Computed values

rutile TiO2 with 4 interstitial H and 1 Ti vacancy in 8 formula units, lowest arrangement found, stress-free, space group P1, the ideal rutile cell's axes a ≤ b by r2SCAN+rVV10 (remark: not checked against measurements; undoped rutile TiO2 comes out much too soft; includes local shifts around the defects) => mean polar displacement of Ti along a 0.018 Å, mean polar displacement of Ti along b 0.060 Å, mean polar displacement of Ti along c 0.065 Å, ionic polarization from formal charges 13.8 μC/cm²
rutile (110) TiO2/SnO2 SL, space group Pm, stress-free 1/3 cation-layer sequence, a ≤ b along the ideal rutile cell axes by r2SCAN+rVV10 (remark: not checked against measurements; undoped rutile TiO2 comes out much too soft) => mean polar displacement of Ti along a 0.135 Å, mean polar displacement of Ti along b 0.135 Å, mean polar displacement of Ti along c 0.060 Å, ionic polarization from formal charges 9.4 μC/cm²